formula	symmetry	functional	remark	net spin moment [Bohr magnetons per atom]
Ba12HfO8(O2)6	I4/mmm	r²SCAN	-	0.00
Co9Ti3Si16B2O50	P-1	r2SCAN+U+rVV10	the magnetic order is undecided	0.34